First-principles data

1. a free-standing (-101) film of 8 cation layers cut from monoclinic (P21/c) HfO2, with 3 NH3 taken up on each face per 35 Å² cell: r²SCAN+rVV10 (remark: not checked against measurements; some molecules are loosely bound and turn easily; sensitive to the arrangement of H) magnitude of the vacuum-level offset between the two faces 0.51 eV, shift in bulk-based ionization potential from the bare-slab value (averaged over both surfaces) -2.63 eV
2. free-standing (010) slab of monoclinic (P21/c) ZrO2 with 6 cation layers, 2 HF adsorbed on each surface per 27 Å² cell: LDA on r²SCAN+rVV10 geometries (remark: not checked against measurements; sensitive to the arrangement of H) magnitude of the vacuum-level offset between the two faces 0.00 eV
3. free-standing (001) slab of monoclinic (P21/c) Hf0.5Zr0.5O2 with 6 cation layers, alternating Hf/Zr layers, coverage of 2 HF per 27 Å² surface cell on each side: HSE06 on r²SCAN+rVV10 geometries (remark: not checked against measurements; sensitive to the arrangement of H) magnitude of the vacuum-level offset between the two faces 1.30 eV, shift in bulk-based ionization potential from the bare-slab value (averaged over both surfaces) -0.23 eV
4. free-standing β-Ga2O3 (-201) slab (C2/m phase) with 6 cation layers, indexed with a = 12.2 Å, b = 3.0 Å, c = 5.8 Å, (2×1) slab, each surface with 6 adsorbed H2O per 45 Å²: LDA on r²SCAN+rVV10 geometries (remark: not checked against measurements; some molecules are loosely bound and turn easily; sensitive to the arrangement of H) magnitude of the vacuum-level offset between the two faces 0.01 eV
5. a free-standing (101) film of 6 cation layers cut from rutile (P42/mnm) TiO2, 2×1 cell, with 2 HCl taken up on each face per 50 Å² cell: r²SCAN on r²SCAN+rVV10 geometries (remark: not checked against measurements; sensitive to the arrangement of H) magnitude of the vacuum-level offset between the two faces 0.00 eV
6. a free-standing (110) film of 8 cation layers cut from cubic (fluorite, Fm-3m) CeO2, with 6 H2O taken up on each face per 42 Å² cell: LDA on r²SCAN+rVV10 geometries (remark: not checked against measurements; some molecules are loosely bound and turn easily; sensitive to the arrangement of H) magnitude of the vacuum-level offset between the two faces 0.00 eV
7. unsupported (11-20) nanosheet of 10 cation layers taken from the wurtzite polymorph of ZnO (P6_3mc), 2 H2O adsorbed on each surface per 29 Å² cell: r²SCAN+rVV10 (remark: not checked against measurements; sensitive to the arrangement of H) magnitude of the vacuum-level offset between the two faces 0.03 eV, shift in bulk-based ionization potential from the bare-slab value (averaged over both surfaces) -0.57 eV
8. unsupported (10-10) nanosheet of 6 cation layers taken from the wurtzite polymorph of GaN (P6_3mc), 2×1 slab, coverage of 5 H2O per 33 Å² on each face: r²SCAN+rVV10 (remark: not checked against measurements; some molecules are loosely bound and turn easily; sensitive to the arrangement of H) magnitude of the vacuum-level offset between the two faces 0.02 eV, shift in bulk-based ionization potential from the bare-slab value (averaged over both surfaces) 0.92 eV